Computed values

formula & system & method & remark & result \\
\hline
a-InGaZnO4 (cooling rate 270 K/ps) & O vacancy (charge +1; the missing O was bonded to 1 In and 2 Ga; nearest metals Ga at 1.5 Å, Ga at 1.7 Å, In at 2.4 Å, In at 3.4 Å and In at 3.7 Å) & LAK on r2SCAN geometries & not checked against measurements; a learned potential made the glass; this form is never the stable one in HSE06 & standard deviation of the whole ESR pattern from In, Ga and H hyperfine splittings 58.8 mT; standard deviation of the whole ESR pattern from In, Ga and H hyperfine splittings (without the nucleus that adds most) 29.9 mT; participation ratio of the spin (as a share of a cell of about 170 atoms) 0.051 \\
non-crystalline In-Zn oxide of metal composition In:Zn = 1:2 & O vacancy holding one H (charge 0; with one electron trapped on metals) & r²SCAN & not checked against measurements; a learned potential made the glass; such forms are almost never the stable ones; most sites may ionize in a larger cell & standard deviation of the whole ESR pattern from In, Ga and H hyperfine splittings (mean over 5 sites) 239.2 mT; standard deviation of the whole ESR pattern from In, Ga and H hyperfine splittings (lowest of 5 sites) 6.8 mT; standard deviation of the whole ESR pattern from In, Ga and H hyperfine splittings (highest of 5 sites) 548.3 mT; scatter (1σ) of the standard deviation of the whole ESR pattern from In, Ga and H hyperfine splittings (over 5 sites) 198.4 mT \\
amorphous In-Zn oxide (In:Zn = 1:3) & O vacancy (charge +1; the missing O was bonded to 1 In and 3 Zn; nearest metals Zn at 1.9 Å, Zn at 2.0 Å, Zn at 2.4 Å, In at 2.6 Å and Zn at 3.1 Å) & r²SCAN & not checked against measurements; a learned potential made the glass; it may ionize in a larger cell; this form is never the stable one in HSE06 & standard deviation of the whole ESR pattern from In, Ga and H hyperfine splittings 25.6 mT; standard deviation of the whole ESR pattern from In, Ga and H hyperfine splittings (without the nucleus that adds most) 21.2 mT; participation ratio of the spin (as a share of a cell of about 150 atoms) 0.142 \\
non-crystalline Ga-Zn oxide of metal composition Ga:Zn = 1:1 & O vacancy holding one H (charge 0; as H on metal; the missing O was bonded to 3 Ga; nearest metals Ga at 1.8 Å, Ga at 1.9 Å, Ga at 2.3 Å, Zn at 3.1 Å and Zn at 3.2 Å) & LAK on r2SCAN geometries & not checked against measurements; a learned potential made the glass; this form is never the stable one in HSE06 & standard deviation of the whole ESR pattern from In, Ga and H hyperfine splittings 71.2 mT; standard deviation of the whole ESR pattern from In, Ga and H hyperfine splittings (without the nucleus that adds most) 25.6 mT; participation ratio of the spin (as a share of a cell of about 160 atoms) 0.043 \\